We ran HSE06 with spin-orbit coupling on chalcopyrite ZnGeAs2 (space group I-42d) and found that its minimum direct gap minus fundamental gap from HSE06 with spin-orbit coupling is 0.00 eV and its spin–orbit lowering of the HSE06 gap E_g is 0.09 eV.
We ran HSE06 with spin-orbit coupling on Hg2GeSe4 (space group I-4) and found that its minimum direct gap minus fundamental gap from HSE06 with spin-orbit coupling is 0.00 eV and its spin–orbit lowering of the HSE06 gap E_g is 0.14 eV.
When HfTiSe2S4 (space group Pm) is calculated with HSE06 with spin-orbit coupling, the minimum direct gap minus fundamental gap from HSE06 with spin-orbit coupling is 0.27 eV and the spin–orbit lowering of the HSE06 gap E_g is 0.03 eV.
When ZnIn2I4 (space group P21) is calculated with HSE06 with spin-orbit coupling, the minimum direct gap minus fundamental gap from HSE06 with spin-orbit coupling is 0.01 eV and the spin–orbit lowering of the HSE06 gap E_g is 0.08 eV.